Computed values

formula	space group	theory	result
Ca$_{3}$Pd$_{7}$Cu$_{2}$	R$\bar{3}$m	r²SCAN	average net Bader charge per Ca atom 1.41 e; average net Bader charge per Pd atom -0.61 e; average net Bader charge per Cu atom 0.02 e
Sc3PtAl3Si2	P-62m	r²SCAN	average net Bader charge per Sc atom 1.51 e; average net Bader charge per Pt atom -4.12 e; average net Bader charge per Al atom 1.60 e; average net Bader charge per Si atom -2.61 e